Calculated properties

Hartree-Fock predicts that GaZn2CuTe4 (No. 121) (-0.8% biaxial strain in the (100) plane) has an energy relative to the unstrained structure of 0.870 meV per atom and a half-trace of the in-plane stress tensor (compression negative) of -0.536 GPa. DFT-r2SCAN predicts that Co4Mo (No. 87) has a density ρ of 9.487 g/cm³, a mean nearest-neighbour (NN) spacing of 2.481 Å, a unit-cell parameter a of 5.695 Å, a cell length c of 3.581 Å and an average of the 14 shortest interatomic distances from the Co site of 2.687 Å. HSE12s predicts that Pt6CaB2 (No. 191) has a N(E) within ~0.2 eV of E_F of 0.224 states/eV per atom. DFT-r2SCAN predicts that Li2Hg2PSb (R3m) (-1.5% uniaxial strain along [1-100]) has a mean atomic volume of 22 Å^3/atom.